Computed values

compound; space group; theory; electron-electron repulsion parameter μ
orthorhombic Sc4Te3; Cmmm; a calculation of the electrons' pair interaction (RPA screening on LDA's bands); 0.51